At the r2SCAN level, Cu4Au3Ga2 (space group C2/m) shows a bare Drude plasma energy of 7.19 eV, a lowest of the three principal unscreened plasma energies of 6.74 eV, a lowest bulk plasmon energy of 12.67 eV, a −ε$_1$/ε$_2$ at 633 nm of 1.3, a solar absorptivity of the opaque material of 25 % and a visible light transmission (VLT) through a 10 nm film of 36 %. At the r2SCAN shifted to the HSE06 gap+SOC level, tetragonal Ag$_2$PbSeS (space group I4cm) shows a calculated absorption onset relative to the band gap of 0.34 eV, a photon energy at which the direct absorption coefficient reaches 10 μm⁻¹ of 1.53 eV, an absorption coefficient at 589 nm from direct transitions of 28 per μm and an ideal solar cell efficiency for a 0.5 μm thick absorber with direct absorption only of 11.4 %.